Cd2Zn3Se3Te2 (R3m), -0.5% biaxial strain in the (11-20) plane / DFT-r2SCAN / energy relative to the unstrained cell 0.399 meV/atom / mean in-plane stress, positive in tension -0.468 GPa